1. Mg3Zn2Se2Te3 (Imm2): TASK electron effective mass m* 0.27 m0
2. CsRb2Au3Sb2 (R-3m), constrained to the CsRb2Au3As2 lattice: evGW0@r2SCAN calculated Eg 1.50 eV